Simulation summary

| compound | space group | theory | softest optical mode frequency at q = 0 (negative if unstable) [1/cm] |
|---|---|---|---|
| LiSbBr4 | R-3m | vdW-DF-C09 | 14.72 |